{"compound": "InGaZnO4 in the amorphous state", "system": "H atom (neighbours Zn at 1.67 Å (which has 3 O), Zn at 1.70 Å (3 O); nearest O at 2.47 and 2.49 Å) at an O vacancy holding one H (charge 0; as H on metal; the missing O was bonded to 2 Ga and 2 Zn; nearest metals Zn at 1.7 Å, Zn at 2.0 Å, Ga at 2.2 Å, Ga at 2.4 Å and Zn at 3.4 Å)", "method": "LAK on r2SCAN geometries", "remark": "a learned potential made the glass; this form is never the stable one in HSE06", "net s spin on the atom (in its PAW sphere) [electrons]": 0.003}
{"compound": "amorphous 1:3:6 indium-gallium-zinc oxide", "system": "O atom (neighbours Ga at 1.85 Å (which has 3 O), Zn at 1.96 Å (4 O), In at 2.14 Å (5 O); 3.1 Å from the defect) at an O vacancy holding one H (charge 0; as H on metal; the missing O was bonded to 1 Ga and 3 Zn; nearest metals Zn at 1.6 Å, Ga at 1.8 Å, Zn at 2.2 Å, Zn at 2.7 Å and Zn at 3.5 Å)", "method": "LAK on r2SCAN geometries", "remark": "a learned potential made the glass; this form is never the stable one in HSE06", "net s spin on the atom (in its PAW sphere) [electrons]": 0.008, "net p spin on the atom (in its PAW sphere) [electrons]": 0.075}